First-principles data

According to r2SCAN+rVV10, Pr₂Os₃ (space group Immm) has an E_f of -0.1 eV/atom.

According to r2SCAN+U, scaled to measurement, Cs2CaCl4 (space group I4/mmm) has a Mn²⁺ emission energy (r2SCAN+U) of 2.11 eV.

At the HSE06 level, SnPO₄ (space group C2/m) shows a theoretical direct band gap of 4.93 eV and a mass density of 4.35 g/cm^3.

At the r2SCAN+rVV10, against HSE06's band edges level, B on C's site in C4S6 (space group P21/c) shows a depth ΔE of the deepest defect level from the closer of E_c and E_v of 0.84 eV and a depth of the impurity acceptor level above the top of the valence band of 0.84 eV.